Computed values

DFT-r2SCAN predicts that the recoil ejection of SiBr from the surface of Si(111) with singly terminated top-layer atoms (0.9 per nm² carrying Br instead of H, any others keeping H) (kick along the outward normal to the group SiBr as a whole, which has 3 Si-Si bonds to the surface and whose Si lies 2.26 Å below the highest atom, 1.15 nm² cell at 0 K) has a mean length of its Si-Si bonds to the surface (before the kick) of 2.34 Å, a Si-Br bond length within the group (before the kick) of 2.26 Å and a total Bader charge of the group (before the kick) of -0.24 e.